Simulation summary

cubic Rh2ZnAl (space group Fm-3m) | rSCAN | density of states within about 0.2 eV of the Fermi level: 0.266 states/eV per atom | mean Fermi velocity: 8.212 10⁵ m/s
monoclinic Ta6O (space group C2/m), biaxially strained by +1.2% in the (001) plane | optB88-vdW | density of states within about 0.2 eV of the Fermi level: 0.539 states/eV per atom
MgCu2Sn (space group Fm-3m) | mBEEF | density of states within about 0.2 eV of the Fermi level: 0.247 states/eV per atom | mean Fermi velocity: 9.197 10⁵ m/s
tetragonal Pb2ZnSnTe4 (space group P4mm) | PBEsol | density of states within about 0.2 eV of the Fermi level: 0.177 states/eV per atom
MgLaNi4 (space group F-43m) | vdW-DF2 | density of states within about 0.2 eV of the Fermi level: 0.968 states/eV per atom
tetragonal MgMnNi2C (space group P4/mmm) | LDA (remark: not the ground state) | density of states within about 0.2 eV of the Fermi level: 0.658 states/eV per atom | spin polarisation near the Fermi level: -48.79 % | largest spin moment on one atom: 1.308 μB
tetragonal NbPdAl (space group I4mm), lattice parameters set to NbPdGa values | rMGGAC | density of states within about 0.2 eV of the Fermi level: 0.344 states/eV per atom | mean Fermi velocity: 5.185 10⁵ m/s
tetragonal YZnIn2 (space group P4/mmm) | HSE06 | density of states within about 0.2 eV of the Fermi level: 0.243 states/eV per atom | mean Fermi velocity: 10.21 10⁵ m/s
Si3Al5 (space group Cmmm), on the lattice of Ga3Al5 | HISS+SOC (remark: doubtful: it relaxed to a cell whose proportions differ from the given one's by over 8%) | density of states within about 0.2 eV of the Fermi level: 0.365 states/eV per atom
D022 NbPd3 (space group I4/mmm), biaxially strained by -1.5% in the (110) plane | PBEsol | density of states within about 0.2 eV of the Fermi level: 0.462 states/eV per atom | mean Fermi velocity: 4.600 10⁵ m/s | energy relative to the unstrained cell: 8.989 meV/atom | mean in-plane stress, positive in tension: -6.483 GPa
tetragonal Pd2AuZn3 (space group P4/mmm), biaxially strained by +1.5% in the (001) plane | revTPSS | density of states within about 0.2 eV of the Fermi level: 0.326 states/eV per atom
tetragonal Ti2Bi (space group I4/mmm), biaxially strained by +3% in the (100) plane | AM05 | density of states within about 0.2 eV of the Fermi level: 1.310 states/eV per atom
orthorhombic Ti5Pb (space group Cmmm) | LDA | density of states within about 0.2 eV of the Fermi level: 1.298 states/eV per atom
hexagonal Mg3PtSi3Ge2 (space group P-62m) | HSE06 | density of states within about 0.2 eV of the Fermi level: 0.261 states/eV per atom | elastic constant C11: 84.10 GPa | elastic constant C12: 115.8 GPa | elastic constant C13: 43.43 GPa | elastic constant C33: 190.0 GPa | elastic constant C44: 19.55 GPa
orthorhombic MgHfZnGa (space group Pmmm), biaxially strained by +0.75% in the (010) plane | AM05 | density of states within about 0.2 eV of the Fermi level: 0.337 states/eV per atom | mean Fermi velocity: 6.303 10⁵ m/s | energy relative to the unstrained cell: 1.035 meV/atom | mean in-plane stress, positive in tension: 1.330 GPa
hexagonal CaPt5 (space group P6/mmm) | r2SCAN | density of states within about 0.2 eV of the Fermi level: 0.572 states/eV per atom
orthorhombic La3YBi4 (space group Cmmm), under +6.75% shear between [100] and [001] | r2SCAN+SOC | density of states within about 0.2 eV of the Fermi level: 0.141 states/eV per atom | energy relative to the unstrained cell: 27.44 meV/atom | shear stress: 3.718 GPa
SrPd2Pt2Ag (space group Imm2) | HSE06 | density of states within about 0.2 eV of the Fermi level: 0.402 states/eV per atom
tetragonal Ti3ReAu2 (space group P4/mmm) | LDA | density of states within about 0.2 eV of the Fermi level: 0.928 states/eV per atom | largest spin moment on one atom: 0.000 μB
tetragonal Mn2FeAl3 (space group P4/mmm) | optB86b-vdW | density of states within about 0.2 eV of the Fermi level: 0.731 states/eV per atom | spin polarisation near the Fermi level: -44.27 % | largest spin moment on one atom: 2.004 μB
hexagonal Sc3AuZn3Si2 (space group P-62m) | PBEsol | density of states within about 0.2 eV of the Fermi level: 0.246 states/eV per atom | shear modulus (Hill average): 69.23 GPa | Young's modulus (Hill average): 172.6 GPa | elastic constant C11: 188.6 GPa | elastic constant C12: 57.08 GPa | elastic constant C13: 85.93 GPa
Sn6PbSi3 (space group R3m), on the lattice of Sn6GeSi3 | r2SCAN | density of states within about 0.2 eV of the Fermi level: 0.142 states/eV per atom
rhombohedral PdCo3GeSi3 (space group R3) | SCAN | density of states within about 0.2 eV of the Fermi level: 0.425 states/eV per atom
hexagonal ZnV4GaC2 (space group P-6m2) | r2SCAN | density of states within about 0.2 eV of the Fermi level: 0.510 states/eV per atom